Computed values

Within DFT-LDA, rocksalt CsF (at 4 gigapascals) is found to have a mean electron effective mass of 0.83 electron masses.
3C-SiC [F-43m] (-1.2% uniaxial strain along [110]) was studied in GGA-PBE, where its mean electron effective mass equals 0.29 electron masses. As measured, unstrained SiC (3C, F-43m) has an electron mass of 0.32 m_e (conductivity).
Within GGA-PBEsol, KCdP [P4/nmm] is found to have a mean electron effective mass of 0.11 electron masses.
Within mBJ, GaN<sub>3</sub>Sc<sub>2</sub> [I4/mmm] (-1.5% uniaxial deformation along [001]) (remark: doubtful) is found to have a mean electron effective mass of 0.40 electron masses.
Within GGA-PBEsol, C<sub>2</sub>SiTi [P3m1] (-1% uniaxial deformation along [0001]) (remark: doubtful) is found to have a mean electron effective mass of 0.25 electron masses.
Within GGA-PBE, anatase (O<sub>2</sub>Ti) is found to have a mean electron effective mass of 0.61 electron masses. Experiment gives it an electron mass of 1 m_e (anatase, approximate).
Within r2SCAN meta-GGA, rutile-type O<sub>2</sub>Si (at 8 gigapascals) is found to have a mean electron effective mass of 0.46 electron masses. As measured, O2Si (amorphous) has an electron mass of 0.5 m_e (film, tunnelling effective mass, thermally grown thin oxide, Fowler-Nordheim tunnelling).
Within DFT-LDA, CsCl-type CsI [Pm-3m] is found to have a mean electron effective mass of 0.47 electron masses. In the lab, CsI (Pm-3m) shows an electron mass of 0.42 m_e (CsCl type, band mass, not polaron mass).
Cs<sub>2</sub>GeH<sub>6</sub> [Fm-3m] was studied in GGA-PBEsol, where its mean electron effective mass equals 0.41 electron masses.
AgNO<sub>3</sub> [R-3c] (using the NaNO<sub>3</sub> cell parameters) was studied in DFT-LDA (remark: doubtful), where its mean electron effective mass equals 2.92 electron masses.
Within WC, zincblende BP [F-43m] (-3% (111) biaxial strain) is found to have a mean electron effective mass of 0.34 electron masses. In the lab, unstrained BP (zincblende, F-43m) shows an electron mass of 0.67 m_e (300 K).
Within GGA-PBEsol, ordered Si<sub>0.5</sub>Ge<sub>0.5</sub> [P-6m2] (+1.2% (0001) biaxial strain) (remark: doubtful: the gap is so narrow that the bands may be inverted) is found to have a mean electron effective mass of 0.12 electron masses.
Within GGA-PBEsol, antifluorite Rb<sub>2</sub>Se (-0.75% (001) biaxial strain) is found to have a mean electron effective mass of 0.31 electron masses.
Within GGA-PBEsol, Cs<sub>2</sub>KLa<sub>3</sub>S<sub>6</sub> [C2/m] (remark: doubtful) is found to have a mean electron effective mass of 0.60 electron masses.
Within GGA-PBEsol, KPSn [P6<sub>3</sub>mc] (remark: doubtful) is found to have a mean electron effective mass of 0.31 electron masses.
AlBN<sub>2</sub> [P-4m2] was studied in GGA-PBEsol, where its mean electron effective mass equals 0.43 electron masses.
Within GGA-PBE, zincblende CdTe [F-43m] is found to have a mean electron effective mass of 0.05 electron masses. In experiments on it, the electron mass is 0.11 m_e (298 K).
wurtzite CdS [P63mc] was studied in GGA-PBEsol, where its mean electron effective mass equals 0.12 electron masses. Experimentally, it has an electron mass of 0.21 m_e (wurtzite, 300 K).
O3-CoNaO<sub>2</sub> [R-3m] (-0.5% (0001) biaxial strain) was studied in GGA-PBEsol, where its mean electron effective mass equals 1.07 electron masses.
half-Heusler TaFeSb [F-43m] was studied in r2SCAN meta-GGA, where its mean electron effective mass equals 0.35 electron masses.
Within GGA-PBEsol, wurtzite AlN [P6<sub>3</sub>mc] (+2% (0001) biaxial strain) is found to have a mean electron effective mass of 0.29 electron masses.
Within GGA-PBEsol, SrMg2Sb2 [P-3m1] is found to have a mean electron effective mass of 0.29 electron masses.
cubic MgO<sub>6</sub>Pb<sub>2</sub>W was studied in GGA-PBEsol, where its mean electron effective mass equals 0.95 electron masses.
Within r2SCAN meta-GGA, INa [Fm-3m] is found to have a mean electron effective mass of 0.28 electron masses.